Simulation summary

C13H12N4O4 (space group P21) by r2SCAN+rVV10 => energy above hull 408 meV/atom, cohesive energy 4.89 eV/atom, density 1.57 g/cm³
Pd2Zn2In (space group P4/mbm) by DFT-r2SCAN => plasma frequency 6.13 eV, rms Fermi velocity 8.48 ×10⁵ m/s, resistivity times mean free path 12.5 ×10⁻¹⁶ Ω m², lowest plasma frequency 5.46 eV, highest plasma frequency 6.44 eV, resistivity times mean free path along best axis 12.4 ×10⁻¹⁶ Ω m²